1. ScInN2 in Pmmn, #59, under 6 GPa: DD-RSH-CAM calculated smallest direct gap 3.324 eV
2. SnGe5N8 in F-43m, #216, +0.8% (001) biaxial strain: HISS calculated smallest direct gap 3.850 eV
3. YRhTe in F-43m, #216: B3LYP calculated smallest direct gap 1.337 eV
4. Ge5SSe3Te in I4mm: DFT-PBEsol (remark: doubtful: the gap is so narrow that the bands may be crossed or inverted) calculated smallest direct gap 0.314 eV
5. BaSe2S in Cc, #9: DFT (LDA) (remark: doubtful: it relaxed to a cell whose proportions differ from the given one's by over 8%) calculated smallest direct gap 1.687 eV
6. GeSi5C6 in C222, on the lattice of SnSi5C6: RS-DDH calculated smallest direct gap 2.367 eV
7. ScIn2GaN4 in C2/m, #12: hybrid DFT (HSE06) calculated smallest direct gap 2.374 eV
8. BaZrF6 in Cmme, +3% biaxial strain in the (001) plane: DFT-PBEsol calculated smallest direct gap 6.440 eV
9. AlVO4 in F-43m, #216, +2% (001) biaxial strain: hybrid DFT (HSE06) calculated smallest direct gap 5.206 eV, energy relative to the unstrained cell 4.049 meV/atom, mean in-plane stress, positive in tension 1.570 GPa
10. Cd3HgTe4 in R3m, #160: B3PW91 calculated smallest direct gap 1.139 eV [experiment: Cd0.75Hg0.25Te (alloy, F-43m): optical gap = 1.03 eV (film, electrodeposited, annealed at 300 C, optical absorption)]
11. K3GeSe3 in C2/m, #12, -3.6% (010) biaxial strain: GW (G0W0 from r2SCAN) calculated smallest direct gap 3.784 eV
12. Sr2AuSb in Fm-3m, #225: sX-LDA calculated smallest direct gap 0.800 eV
13. In2TeS4 in C2/m, #12: vdW-DF2 calculated smallest direct gap 0.924 eV
14. AlB4N3P2 in R3m, #160, -3% (0001) biaxial strain, out-of-plane dimension fixed: LAK calculated smallest direct gap 1.628 eV
15. Na2LaScSeS3 in Pm, #6, +1% (010) biaxial strain: WC calculated smallest direct gap 1.802 eV
16. rutile (TiO2), under +1.8% shear between [110] and [001]: LC-ωPBE calculated smallest direct gap 8.769 eV [experiment: unstrained TiO2 (rutile, P42/mnm): smallest direct gap = 3.2 eV]